{"formula": "bare Cu(111) surface", "case": "ordered monolayer of the thiol C6HF5S (R-SH → RS* + ½ H2, R = pentafluorophenyl), molecular coverage 3.04 nm⁻², 1 per periodic cell", "xc": "rev-vdW-DF2", "remark": "without the metal adatoms that real thiolates bind", "average number of bonds between adsorbate and surface, Nb [per molecule]": 3, "avg. bond length, adsorbate S to substrate Cu [Å]": 2.49}